crystal & space group & functional & remark & polycrystalline transverse sound velocity [km/s] & elastic Debye temperature θ$_D$ [K] \\
\hline
CoAg$_3$Ti$_3$Al & C222 & MACE-MPA-0 (machine-learned potential) & doubtful: it relaxed to a cell whose proportions differ from the given one's by over 8% & 2.226 & 296.4 \\
TaNi$_2$Al$_2$Ge & I4/mmm & DFT (PBEsol) & - & 2.749 & 387.9 \\
SrGeOSe2 & P212121 & DFT (PBEsol) & - & 1.870 & 212.9 \\
CsLiTeBr5Cl & P1 & SevenNet-l3i5+D3(BJ) (machine-learned potential) & - & 1.164 & 116.7 \\